DFT results

At the r2SCAN+rVV10 level, Pd(111) on Bi2O3(−101) (bismite structure) shows an interfacial distance of 2.07 Å. At the r2SCAN+rVV10 level, an orthorhombic Ag2SiO3(010)/rhombohedral Al2O3(01-12) stack shows a work of separation W_sep of 1.54 J m-2, a minimum atom–atom distance between film and substrate of 1.81 Å and a dipole potential step across the interface of 0.431 eV. At the r2SCAN+rVV10 level, a PbFCl-type NdSF(001)/trigonal CaI2(0001) stack shows a work of separation W_sep of 0.230 J m-2, a minimum atom–atom distance between film and substrate of 3.81 Å and a dipole potential step across the interface of 0.422 eV. At the r2SCAN+rVV10 level, a tetragonal MnIr(110)/D03 LaMg3(110) stack, coincidence cell 4 shows a work of separation W_sep of 3.17 J m-2, a minimum atom–atom distance between film and substrate of 2.55 Å and a Φ(MnIr) − Φ(LaMg3) of 1.30 eV. At the a dielectric-dependent hybrid + spin-orbit coupling level, the SrZrO3/KTaO3 heterojunction on a (001) LaScO3 substrate shows a valence band lineup (SrZrO3 measured from KTaO3) of -0.433 eV, a computed bandgap of SrZrO3 of 5.90 eV and a computed bandgap of KTaO3 of 3.65 eV. At the r2SCAN+rVV10 with HSE06 band edges level, a film of MgCu2-type ScNi2(110) on tetragonal AlGaAs2(100) [zincblende (110)] (remark: this method failed a lab check: a barrier's change between two metals on one substrate) shows an electron injection barrier of 0.944 eV and a hole injection barrier of 0.806 eV. According to r2SCAN+rVV10, a monoclinic Ga2Se3(010)/tetragonal AlInP2(100) [zincblende (110)] stack has a work of separation W_sep of 1.40 J m-2, a minimum atom–atom distance between film and substrate of 2.32 Å and a dipole potential step across the interface of -0.520 eV. At the r2SCAN+rVV10 level, a monoclinic La2Si2O7(100)/rhombohedral KLaS2(0001) stack shows a work of separation W_sep of 1.10 J m-2, a minimum atom–atom distance between film and substrate of 2.62 Å and a dipole potential step across the interface of 1.23 eV. At the r2SCAN+rVV10 level, an orthorhombic Ag2O3(010)/tetragonal Cu2ZnGeSe4(103) stack shows a work of separation W_sep of 2.04 J m-2, a minimum atom–atom distance between film and substrate of 1.83 Å and a dipole potential step across the interface of 1.40 eV. According to r2SCAN+rVV10 with HSE06 band edges, the cubic SrS(100)/monoclinic XeF3(11-1) interface has a valence band lineup (SrS measured from XeF3) of 0.807 eV and a conduction band lineup (SrS measured from XeF3) of -0.00762 eV. According to r2SCAN+rVV10, the Tl(0001)/HfSiO4(101) interface has an interfacial distance of 2.63 Å. According to HSE06 + spin-orbit coupling, the InxGa1−xAs (x = 0.3125)/GaAs1−xPx (x = 0.1875) heterojunction on a (001) GaAs substrate has a conduction band lineup (GaAs0.8125P0.1875 measured from In0.3125Ga0.6875As) of 0.391 eV, a valence band lineup (In0.3125Ga0.6875As measured from GaAs0.8125P0.1875) of 0.190 eV, a computed bandgap of In0.3125Ga0.6875As of 0.878 eV and a computed bandgap of GaAs0.8125P0.1875 of 1.46 eV.